- calcium indium germanide (Ca$_{8}$In$_{2}$Ge) in C2/m: r2SCAN net magnetization 0.16 μ_B/atom